{"formula": "Pca2_1 ZrO2:(Gd,Ge) with 12.5% Gd and 6.25% Ge on the cation sublattice and 3.12% charge-compensating V_O on the O sublattice", "case": "mechanically free, single Zr26Gd4Ge2O62 SQS, monodomain, long axis as 1, polarization as 3, sign of P taken from the fluorite reference", "xc": "HSE06", "remark": "not checked against measurements; the polar phase is strongly distorted; functionals disagree widely", "d33 [pm/V]": -1.8, "d33,f of a substrate-clamped film along the c axis [pm/V]": -1.78}
{"formula": "polar orthorhombic (Pca21) ZrO2 with Er on 12.5% of the cation sites and compensating vacancies on 3.12% of the O sites", "case": "stress-free, one quasi-random Zr28Er4O62 cell, single domain, axis 1 the long one and 3 along the polarization as counted from fluorite", "xc": "r2SCAN+rVV10", "remark": "not checked against measurements; a more distorted form of the stress-free polar phase is lower", "d33 [pm/V]": -2.0, "d31 [pm/V]": 1.0, "d32 [pm/V]": -3.3, "d15 [pm/V]": 0.4, "d24 [pm/V]": 10.8, "d33,f of a substrate-clamped film along the c axis [pm/V]": -2.81}
{"formula": "B4-type AlN with 16.7% of its cation sites occupied by Y, columnar dopant ordering along the c axis", "case": "single-domain configuration, supercell of Al40Y8N48, σ_ij = 0 for all components", "xc": "r2SCAN+rVV10", "remark": "this method missed its lab check", "d33 [pm/V]": 7.4, "d31 [pm/V]": -3.2, "d15 [pm/V]": -3.9, "d33,f of a substrate-clamped film along the c axis [pm/V]": 5.22}
{"formula": "AlN (wurtzite), B content 16.7% and Lu content 16.7% of cation sites", "case": "fully relaxed, single Al32B8Lu8N48 SQS, single domain", "xc": "HSE06", "remark": "the same calculation in r2SCAN+rVV10 missed its lab check", "d33 [pm/V]": 10.0, "d31 [pm/V]": -4.3, "d15 [pm/V]": -2.3, "d33,f of a substrate-clamped film along the c axis [pm/V]": 6.42}
{"formula": "wurtzite AlN with 16.7% Y on the cation sublattice", "case": "fully relaxed, single Al40Y8N48 SQS, single domain", "xc": "PBEsol", "remark": "the same calculation in r2SCAN+rVV10 missed its lab check", "d33 [pm/V]": 11.5, "d31 [pm/V]": -4.9, "d15 [pm/V]": -4.6, "d33,f of a substrate-clamped film along the c axis [pm/V]": 7.18}
{"formula": "germanium-doped wurtzite Al0.67Sc0.33N (12.5% of the cation sites) with 4.17% compensating cation vacancies", "case": "fully relaxed, single Al24Sc16Ge6N48 SQS, single domain", "xc": "PBEsol", "remark": "the same calculation in r2SCAN+rVV10 missed its lab check", "d33 [pm/V]": 21.1, "d31 [pm/V]": -7.0, "d15 [pm/V]": -3.1, "d33,f of a substrate-clamped film along the c axis [pm/V]": 13.01}
{"formula": "Pca2₁ Hf0.5Zr0.5O2 with 6.25% Ti on the cation sites", "case": "mechanically free, single Hf15Zr15Ti2O64 SQS, monodomain, long axis as 1, polarization as 3, sign of P taken from the fluorite reference", "xc": "r2SCAN", "remark": "not checked against measurements", "d33 [pm/V]": -2.4, "d31 [pm/V]": -9.1, "d32 [pm/V]": -2.7, "d15 [pm/V]": -7.7, "d24 [pm/V]": 6.7, "d33,f of a substrate-clamped film along the c axis [pm/V]": -4.92}
{"formula": "wurtzite Ga0.75Sc0.25N with Al on 33.3% of the cation sites", "case": "stress-free, one quasi-random Ga20Al16Sc12N48 cell, single domain", "xc": "PBEsol", "remark": "the same calculation in r2SCAN+rVV10 missed its lab check", "d33 [pm/V]": 12.1, "d31 [pm/V]": -4.7, "d15 [pm/V]": -3.3, "d33,f of a substrate-clamped film along the c axis [pm/V]": 7.54}
{"formula": "Nb-doped polar orthorhombic (Pca2_1) ZrO2 with Nb on 12.5% of the cation sites and compensating vacancies on 3.12% of the cation sites", "case": "mechanically free, single Zr27Nb4O64 SQS, monodomain, long axis as 1, polarization as 3, sign of P taken from the fluorite reference", "xc": "r2SCAN", "remark": "not checked against measurements", "d33 [pm/V]": -2.5, "d31 [pm/V]": -11.2, "d32 [pm/V]": -4.5, "d15 [pm/V]": -6.4, "d24 [pm/V]": 6.9, "d33,f of a substrate-clamped film along the c axis [pm/V]": -5.91}
{"formula": "wurtzite Al0.83Sc0.17N with O on 6.25% of the anion sites and compensating vacancies on 2.08% of the cation sites", "case": "stress-free, one quasi-random Al39Sc8N45O3 cell, single domain", "xc": "LDA", "remark": "the same calculation in r2SCAN+rVV10 missed its lab check", "d33 [pm/V]": 15.2, "d31 [pm/V]": -5.5, "d15 [pm/V]": -3.0, "d33,f of a substrate-clamped film along the c axis [pm/V]": 9.53}
{"formula": "wurtzite AlN with Er on 25% of the cation sites", "case": "stress-free, one quasi-random Al36Er12N48 cell, single domain", "xc": "HSE06", "remark": "the same calculation in r2SCAN+rVV10 missed its lab check", "d33 [pm/V]": 12.1, "d31 [pm/V]": -5.1, "d15 [pm/V]": -4.0, "d33,f of a substrate-clamped film along the c axis [pm/V]": 7.37}
{"formula": "wurtzite Al0.67Sc0.33N with Zn on 8.33% of the cation sites and Ti on 8.33% of the cation sites", "case": "stress-free, one quasi-random Al24Sc16Ti4Zn4N48 cell, single domain", "xc": "PBEsol", "remark": "the same calculation in r2SCAN+rVV10 missed its lab check; uncertain, as one strain is very soft; functionals disagree widely", "d33 [pm/V]": 82.1}
{"formula": "polar orthorhombic ZrO2 (space group Pca2_1) with 3.12% of the cations replaced by Ba and 6.25% by Ta", "case": "mechanically free, single Zr29Ta2BaO64 SQS, monodomain, long axis as 1, polarization as 3, sign of P taken from the fluorite reference", "xc": "r2SCAN", "remark": "not checked against measurements", "d33 [pm/V]": -2.2, "d31 [pm/V]": -6.0, "d32 [pm/V]": -2.7, "d15 [pm/V]": -3.7, "d24 [pm/V]": 10.4, "d33,f of a substrate-clamped film along the c axis [pm/V]": -4.72}
{"formula": "polar orthorhombic Hf0.5Zr0.5O2 (space group Pca2_1) with 12.5% of the cations replaced by La and 12.5% by Ta", "case": "mechanically free, single Hf12Zr12La4Ta4O64 SQS, monodomain, long axis as 1, polarization as 3, sign of P taken from the fluorite reference", "xc": "r2SCAN+rVV10", "remark": "not checked against measurements; the polar phase is strongly distorted; uncertain, as one strain is very soft", "d33 [pm/V]": -8.1, "d31 [pm/V]": -15.1, "d32 [pm/V]": -1.6, "d15 [pm/V]": -19.7, "d24 [pm/V]": 17.6}
{"formula": "wurtzite AlN with 4.17% Dy on the cation sublattice", "case": "fully relaxed, single Al46Dy2N48 SQS, single domain", "xc": "r2SCAN", "remark": "the same calculation in r2SCAN+rVV10 missed its lab check", "d33 [pm/V]": 5.7, "d31 [pm/V]": -2.3, "d15 [pm/V]": -2.9, "d33,f of a substrate-clamped film along the c axis [pm/V]": 4.24}
{"formula": "B4-type GaN with 25% of its cation sites occupied by Sc, columnar dopant ordering along the c axis", "case": "single-domain configuration, supercell of Ga36Sc12N48, σ_ij = 0 for all components", "xc": "r2SCAN", "remark": "the same calculation in r2SCAN+rVV10 missed its lab check", "d33 [pm/V]": 6.9, "d31 [pm/V]": -2.9, "d15 [pm/V]": -3.2, "d33,f of a substrate-clamped film along the c axis [pm/V]": 4.64}